gas-phase reaction Ti(CH2SiMe3)Cl3 → TiCl3 + CH2SiMe3; ωB97M-V//PBE0-D3(BJ) (remark: unsure, as CCSD(T) disagrees); bond dissociation enthalpy (BDE) at 298 K 220.4 kJ mol⁻¹; free energy change ΔG for the reaction at 298 K, 1 bar 162 kJ mol⁻¹; free energy change ΔG for the reaction at 500 K, 1 bar 121 kJ mol⁻¹; free energy change ΔG for the reaction at 700 K, 1 bar 81 kJ mol⁻¹
SiF₂* → SiF* + F* on the Si-terminated Mo₃Si(110) surface; harmonic transition-state theory on optB88-vdW//rev-vdW-DF2 (remark: the same calculation in rev-vdW-DF2 missed its lab check on barriers); decadic logarithm of the forward rate coefficient in s⁻¹ at 200 °C 5.4; decadic logarithm of the forward rate coefficient in s⁻¹ at 300 °C 6.6; decadic logarithm of the forward rate coefficient in s⁻¹ at 400 °C 7.4; log10 of the backward rate constant in site⁻¹ s⁻¹ at 300 °C and unit coverages 8.3; base-10 logarithm of the reactive sticking coefficient at 300 °C 0.0
nitrogen incorporated in place of oxygen in an amorphous In-Ga-O network (In-to-Ga ratio of 3 to 1); HISS (remark: a learned potential made the glass; not checked against measurements, and a related check on crystals missed; a single hole may be bound too weakly); standard deviation over sites of the effective correlation energy U 0.67 eV
BN (F4̄3m), beryllium at the boron position, charge state -1, free-carrier scattering neglected, defect concentration 1 × 10²⁰ cm⁻³, T = 300 K, RTA; HSE06 (partly with r2SCAN force constants) + T-matrix and Boltzmann transport (remark: the same calculation in r2SCAN missed its lab check on dopants that give free carriers; the defect's scattering is probably a little low); phonon frequency at 50% cumulative lattice thermal conductivity 9.8 THz; mean free path below which phonons carry 50% of the heat 340 nm
clean Si0.75Ge0.25(001)-2×1, band of the wag of SiH2 bonded to two Si (mixed with the twist of SiH2 bonded to two Si; one mode per cell) at the reacting site after the step Si2H6(g) → Si2H5* + H* (at the two atoms of one dimer (bare Si and bare Si)), supercell cross-section 2.4 nm²; rev-vdW-DF2 (remark: the product may have lower forms); harmonic vibrational wavenumber ν̃ 625 cm^-1
brookite TiO2 with 1 Al for Ti and 1 Cl for O in 16 formula units, lowest arrangement found, stress-free, space group P1; r2SCAN+rVV10 (remark: not checked against measurements; the brookite cell's phonons weren't tested); ⟨Ti–X⟩ bond length 1.940 Å; effective co-ordination number of titanium 5.5; ⟨Al–X⟩ bond length 1.896 Å; effective co-ordination number of aluminum 5.3
reaction Mo(N(CH3)2)3* → Mo(N(CH3)2)2* + N(CH3)2* on Mo(111); rev-vdW-DF2 (remark: this method puts whole depositions too far uphill); reaction energy E_rxn, non-interacting separate adsorbates -0.51 eV
BuSH adsorbed on a free monolayer of MoS2, molecular adsorption, coverage 0.72 nm⁻²; r2SCAN+rVV10; smallest interatomic distance between non-bonded adsorbate H and surface S atoms 2.86 Å
T-phase (P42/nmc) HfO₂ (101) film with 10 layers of metal ions and vacuum on both sides, indices in the a, b, c = 3.6, 3.6, 5.2 Å setting, adsorbate-free; r2SCAN+rVV10 (remark: this method missed its lab check); interlayer relaxation between cation layers 1 and 2 relative to the bulk (numbered from the surface, averaged over both faces) -1.9 %; interlayer relaxation between cation layers 2 and 3 relative to the bulk (numbered from the surface, averaged over both faces) -0.2 %; interlayer relaxation between cation layers 3 and 4 relative to the bulk (numbered from the surface, averaged over both faces) 0.0 %; interlayer relaxation between cation layers 4 and 5 relative to the bulk (numbered from the surface, averaged over both faces) 0.0 %; interlayer relaxation between cation layers 5 and 6 relative to the bulk (numbered from the surface, averaged over both faces) 0.1 %
periclase (MgO), vacancy-mediated carbon diffusion on the oxygen sublattice, path: the lowest for long-range travel, charge 0; r2SCAN (remark: a change of spin could lower the barrier; the supercell may bias an open shell's anisotropy; not checked against measurements); dE_m/dε for in-plane biaxial strain, (001) plane (ε > 0 in tension, min. over orientations) -186 meV/%; rate of change of the diffusion barrier with equibiaxial tensile strain in the (001) plane, highest value over orientations -99 meV/%; lowest (signed) strain coefficient of the migration energy among orientations, under uniaxial tension along [110] -147 meV/%; maximum strain derivative of the migration barrier over orientations, uniaxial stress along [110] (tensile strain positive) -19 meV/%
baddeleyite (ZrO₂), vacancy on O's site, +2 charged defect on a 4-coordinated O site; r2SCAN (remark: a lower structure may have been missed; this charge state may not be the stable one); distance of the 4th nearest oxygen atom from the vacant lattice site 2.51 Å
α-Al₂O₃ (R3̄c), defect pair of a vacancy on the oxygen sublattice and carbon at the oxygen position, charge +1, spin 1/2, about C1 symmetry, nucleus: O with 4 Al at 1.86 to 1.99 Å, 2.67 Å from the atom with the most spin; DD-PBE0 on HSE06 geometries; ¹⁷O A_iso -26.1 MHz; b(¹⁷O) in A∥ = a + 2b -5.24 MHz; oxygen-17 quadrupole coupling constant (QCC) 2.20 MHz; Voronoi spin population of the atom 0.034 electrons
amorphous oxide with a metal composition of In:Ga:Zn = 5:1:6, In atom (bonded to 6 O at 2.11 to 2.29 Å), defect-free quenched configuration #2; HSE06 on r2SCAN geometries (remark: such values missed their lab check, which had only other elements; a learned potential made the glass); ¹¹⁵In quadrupolar coupling constant C_Q -116 MHz
the gas-phase dissociative ionization e⁻ + Y(OH)2 → Y(OH) + OH⁺ + 2 e⁻; r2SCAN-D4//ωB97X-D3(BJ) (remark: not checked against measurements); reaction threshold energy from thermochemistry at 0 K 18.25 eV
H–Si(100)(2×1) with one Si–H bond per dimer atom, cell's unreacted Si-H bonds (7, held in place) around the step Si-H* + Si(nPr)(OMe)3 → Si-Si(nPr)(OMe)2* + MeOH, supercell cross-section 1.2 nm²; PBEsol Born charges (remark: not checked against measurements; rough, from few k-points); integrated molar absorption coefficient summed over their IR stretching bands (before the step, field normal to the surface) 95 km/mol
HfF₄(100) facet, reaction Hf* + 4 F* + 2 C2H6(g) → Hf vacancy + HfF2(C2H5)2(g) + 2 HF(g) at a top Hf atom (originally bonded to 6 F), 1.52 nm^2 surface supercell; rev-vdW-DF2//r2SCAN+rVV10 (remark: r2SCAN+rVV10 missed its lab check on which materials etch); overall reaction energy per atom removed 7.41 eV